formula, symmetry, system, method, ΔEf [eV/atom], experiment
CrTlF4, P4/mmm, -, r2SCAN, -2.74, -
TaPrO4, C2/c, -, PBE, -3.17, -
PtNi2O4, Cmmm, -, r²SCAN+U, -0.99, -
TiO2, C2, -, r²SCANh, -3.29, "TiO2 (rutile, P42/mnm): formation enthalpy = -945 kJ/mol, or -3.26 eV/atom (298 K)"
Hf3B4O12, R32, -, PBE, -2.87, -
B2 CdSc, Pm-3m, -, r2SCAN, -0.33, -
CrMnCs2O4, Cmc2_1, -, r²SCAN+rVV10, -2.04, -
VF2, P-31m, -, r²SCAN+rVV10, -3.04, -
CoK2S2, Ibam, -, r2SCAN, -1.06, -
Sn2In4AuAg2, P-3m1, -, r2SCAN, -0.09, -
MnRbAs, P4/nmm, -, r2SCAN, -0.65, -
RhScLu2C4, C2/m, -, r2SCAN, -0.55, -
MnMg2PBr3, P3m1, -, r²SCAN+rVV10, -1.32, -
NbNaN2, R-3m, -, r²SCAN+rVV10, -1.03, -
CrFe2O3F3, R-3, -, r²SCAN+U, -2.24, -
TiScLiO4, Cm, -, r2SCAN, -3.26, -
Ni2CeP2, I4/mmm, -, r2SCAN, -1.07, -
BaLu2HfO6, R3, -, HSE06, -3.48, -
TlAuNaAs, Ama2, no spin, r²SCAN+rVV10, -0.27, -
SnGaKSe4, P2, -, r2SCAN, -0.79, -
Cs2HgCdF6, Fm-3m, -, r²SCAN+rVV10, -2.51, -
inverse spinel SnMg2O4, Imma, -, r2SCAN, -2.50, -
LaCoSn, Pnma, -, r2SCAN, -0.47, -
ReCsN2S, Pbcm, -, r2SCAN, -0.50, -
Ni3MnLa2, R-3m, -, r2SCAN, -0.19, -
PdKF4, C2/c, -, r²SCAN+rVV10, -2.09, -
PtSr2H6, Cmce, -, r2SCAN, -0.67, -
low-temperature GaLiSi2O6 clinopyroxene, -, -, r2SCAN, -2.71, -
TaNi3Se4, P-43m, -, r²SCAN+rVV10, -0.47, -
GaPdLiF6, P-31c, -, r2SCAN, -2.48, -
AlCl2F, Immm, -, optB86b-vdW, -2.38, -
CuHf4P4, P-6m2, -, r2SCAN, -1.19, -